DFT results

DFT (LDA) gives Zr2CuAl (P4/mmm) a formation energy of -0.3 eV per atom. DFT (r2SCAN) gives monoclinic Sn<sub>3</sub>Hg<sub>3</sub>S<sub>2</sub>Te<sub>4</sub> (Pm, #6) (remark: doubtful: it includes the strain energy of another functional's geometry) a formation energy of -0.2 eV per atom. hybrid DFT (HSE06) gives orthorhombic intermetallic TiW<sub>2</sub>Ga<sub>3</sub> (Cmmm, #65) a formation energy of 0.0 eV per atom. SevenNet-l3i5 (machine-learned potential) predicts that orthorhombic intermetallic NbCo<sub>6</sub>Al<sub>5</sub> (Cmmm, #65) has a formation energy of -0.6 eV per atom. hybrid DFT (HSE06) gives Na2O (P42/mnm) (remark: doubtful: it includes the strain energy of another functional's geometry) a formation energy of -1.2 eV per atom. Measurements on Na2O (Fm-3m) find a formation enthalpy of -415.9 kJ/mol (298 K). PET-OMat-S+D3(BJ) (machine-learned potential) predicts that In7GaSb5As3 (P3m1) has a formation energy of 0.0 eV per atom. SCAN gives monoclinic intermetallic Ir<sub>4</sub>In<sub>3</sub>Pb<sub>3</sub> (P2/m, #10) (remark: doubtful: it includes the strain energy of another functional's geometry) a formation energy of 0.1 eV per atom. SCAN predicts that monoclinic NbWGe<sub>2</sub>Si<sub>2</sub> (C2/m, #12) (remark: doubtful: it includes the strain energy of another functional's geometry) has a formation energy of -0.2 eV per atom.